Calculated properties

Compound, Case, Method, Remark, Result
"clean, distorted cubic TaN(100) surface", "surface Ta atom (bonded to 5 N, and to O of the adsorbate; level with the adsorbate-free surface's top heavy atom) beside intact adsorbed NO, coverage 0.65 × 10¹⁴ cm⁻²", RPBE ΔSCF on r²SCAN+rVV10 geometries, "its lab check passed, but had no case like this; the thin slab distorts; the surface is metastable, as it has a lower form; the slab is probably too thin, so it may be 0.4 eV off; its calibration, in a metal, may not carry over; a bond of the surface opens", "Ta 4f7/2 binding energy (referenced to the Fermi level, calibrated to one measured line) 24.20 eV"
amorphous In-Ga-Zn oxide (In:Ga:Zn = 10:1:1), "Ga atom (bonded to 4 O; to 5 O without the defect; 3.09 Å from the defect) at interstitial H (charge -1; as a hydroxyl; nearest metals In at 2.5 Å, In at 2.6 Å, In at 2.7 Å, In at 2.7 Å and In at 3.0 Å)", r2SCAN meta-GGA, "such values missed their lab check; a learned potential made the glass; it may ionize in a larger cell; metals trap two of the electrons, and in HSE06 such forms are almost never as stable as charge +1; includes a lasting rearrangement of the glass", ⁷¹Ga C_Q 13.5 MHz; η (EFG) 0.55
non-crystalline In–Ga–Zn oxide with [In]:[Ga]:[Zn] = 1:1:2, "O atom (bonded to 1 In, 1 Ga and 1 Zn; 2.83 Å from the defect) at interstitial H (charge -1; as a hydroxyl; nearest metals Ga at 2.3 Å, Zn at 2.4 Å, In at 3.0 Å, Ga at 3.1 Å and In at 3.1 Å)", r2SCAN meta-GGA, "such values missed their lab check; a learned potential made the glass; it may ionize in a larger cell; metals trap two of the electrons, and in HSE06 such forms are almost never as stable as charge +1", ¹⁷O QCC (C_Q) 5.25 MHz; η (EFG) 0.76
In2O3 in the amorphous phase, "O atom (bonded to 4 In at 2.13 to 2.51 Å), quenched sample no. 7, free of defects", r2SCAN meta-GGA, such values missed their lab check; a learned potential made the glass, ¹⁷O QCC (C_Q) 3.24 MHz; η (EFG) 0.45